{"compound": "Sb₂OSSe", "space_group": "C2/m, No. 12", "method": "r2SCAN+D3(BJ)", "hole effective mass (harmonic mean over directions) [m0]": 0.871, "polycrystalline shear modulus in the Voigt-Reuss-Hill approximation [GPa]": 20.67, "Young's modulus (Voigt–Reuss–Hill average) [GPa]": 50.31, "Hill-averaged Poisson ratio": 0.217}
{"compound": "Fe₃NbLi₄O₁₂", "space_group": "P2, No. 3", "system": "ruthenium on the iron site (Ru_Fe) (site 2 of 3), 1 in 6", "method": "DFT-LDA", "remark": "not the ground state; doubtful", "total magnetic moment per cell [μB]": 12, "highest spin moment of any atom [μB]": 2.105}
{"compound": "Sc6In2O", "space_group": "Fm-3m", "system": "Cd substituting for In, 1 in 8", "method": "r2SCAN meta-GGA", "substitution energy [eV]": 0.6}
{"compound": "GaAgMgCaSe₄", "space_group": "I-4, No. 82", "method": "DFT (PBEsol)", "longitudinal wave velocity of the polycrystalline aggregate [km/s]": 3.739, "speed of sound (shear waves, polycrystal) [km/s]": 1.445, "θD from elastic constants [K]": 162.5}
{"compound": "SnSc₂O₂", "space_group": "I4/mmm, No. 139", "method": "DFT (PBEsol)", "enthalpy of formation [eV atom⁻¹]": -2.6}
{"compound": "Ni₄Sr₂GeSi(10-10) surface", "space_group": "P-3m1, No. 164", "system": "7.0 Å film", "method": "r2SCAN meta-GGA", "density of states N(E) averaged over approximately EF ± 0.2 eV [states/eV per atom]": 0.661}
{"compound": "PtCoFe(1 1 0) surface", "space_group": "I4mm, No. 107", "system": "3.8 Å film", "method": "DFT (PBEsol)", "density of states N(E) averaged over approximately EF ± 0.2 eV [states/eV per atom]": 1.208, "spin polarization near the Fermi level [%]": -67.81, "highest spin moment of any atom [μB]": 3.040}
{"compound": "LaIrZn", "space_group": "P31m", "system": "Ga substituting for Zn, 1 in 9", "method": "r2SCAN meta-GGA", "density of states N(E) averaged over approximately EF ± 0.4 eV [states/eV per atom]": 0.489}
{"compound": "CrGeO4", "space_group": "I41md", "method": "DFT (PBEsol)", "remark": "without LO-TO splitting", "highest optical phonon frequency at Γ [cm-1]": 773}
{"compound": "BaAl2Te4", "space_group": "P4/nbm", "system": "(101) surface, 7.8 Å film", "method": "N12", "remark": "doubtful: it includes the strain energy of another functional's geometry", "surface energy [J/m²]": 0.4}
{"compound": "Ga₄InN₂As₃(11-20) surface", "space_group": "R3m, No. 160", "system": "3.7 Å film", "method": "N12", "EA [eV]": 3.3}
{"compound": "A15 SnV₃", "space_group": "Pm-3n, No. 223", "method": "r2SCAN meta-GGA", "unit cell dimension a [Å]": 4.935, "D_calc [g/cm3]": 7.503, "mean nearest-neighbor separation [Å]": 2.540, "Sn–neighbour distance averaged over the 12 closest atoms [Å]": 2.759, "measured": "a = 4.94 Å (cubic)"}
{"compound": "MgBaAsH(11-20) surface", "space_group": "P3m1, No. 156", "system": "4.5 Å film", "method": "HSE06 hybrid DFT", "surface energy [J/m²]": 0.7}
{"compound": "Ni₂RuY₃(1 0 1) surface", "space_group": "P4/mmm, No. 123", "system": "12.7 Å film", "method": "DFT-LDA", "remark": "doubtful: it includes the strain energy of another functional's geometry", "surface energy [J/m²]": 2.0}
{"compound": "Zn₂Cd₂Se₃Te", "space_group": "Pm, No. 6", "system": "neutral interstitial tellurium (Teᵢ), 32-atom cell", "method": "HSE06 hybrid DFT", "computed largest energy gap near the Fermi level [eV]": 1.525, "computed HOMO-LUMO gap [eV]": 1.525}
{"compound": "CoMn₂V₃(1 1 0) surface", "space_group": "P4/mmm, No. 123", "system": "8.1 Å film", "method": "r2SCAN meta-GGA", "remark": "doubtful: it includes the strain energy of another functional's geometry", "surface energy [J/m²]": 2.9}
{"compound": "InOsBa₂O₆", "space_group": "Fm-3m, No. 225", "system": "neutral barium antisite on the indium site (Ba_In), 40-atom cell, from the pure elements", "method": "MACE-MPA-0+D3(BJ) (machine-learned potential)", "remark": "not the ground state", "defect formation energy [eV]": -0.1}
{"compound": "Sc2GeSe4", "space_group": "R3m", "system": "Br substituting for Se (site 1 of 4), 1 in 16", "method": "HSE06 hybrid DFT", "computed largest energy gap near the Fermi level [eV]": 0.650, "computed HOMO-LUMO gap [eV]": 0.000}
{"compound": "CoLa₂Ba(11-20) surface", "space_group": "R-3m, No. 166", "system": "6.0 Å film", "method": "r2SCAN meta-GGA", "surface energy [J/m²]": 0.6}
{"compound": "Ag₂GeSiS₄", "space_group": "Pmn2₁, No. 31", "method": "DFT (PBEsol)", "enthalpy of formation [eV atom⁻¹]": -0.4}
{"compound": "Al₆NiRh₃", "space_group": "P3m1, No. 156", "method": "r2SCAN meta-GGA", "density of states N(E) averaged over approximately EF ± 0.2 eV [states/eV per atom]": 0.478}
{"compound": "CuMgCa", "space_group": "P-62m, No. 189", "method": "r2SCAN+D3(BJ)-ATM", "enthalpy of formation [eV atom⁻¹]": -0.1}
{"compound": "Ga₆AsP₄Sb", "space_group": "P1, No. 1", "method": "HSE06 hybrid DFT", "mixing energy relative to Ga₆P₅Sb and Ga₆As₅Sb in the Cm structure [meV atom⁻¹]": -0.216}
{"compound": "Ti6Al2N", "space_group": "P-3m1", "system": "neutral Al-on-Ti antisite, 27-atom cell", "method": "N12", "density of states N(E) averaged over approximately EF ± 0.4 eV [states/eV per atom]": 1.013}